compound & system & theory & remark & quadrupole coupling C_Q of ¹⁷O [MHz] \\
\hline
InGaZnO$_4$ in a low-density amorphous state at 4.75 g/cm³ & O atom (bonded to 1 In, 1 Ga and 1 Zn; 3.00 Å from the defect) at an O vacancy holding two H (charge +2; as one H on metal and a hydroxyl; the missing O was bonded to 2 In and 1 Zn; nearest metals In at 2.0 Å, Zn at 2.5 Å, Zn at 2.8 Å, Zn at 3.7 Å and Ga at 4.0 Å) & HSE06 on r2SCAN geometries & such values missed their lab check; a learned potential made the glass; includes a lasting rearrangement of the glass & 5.64 \\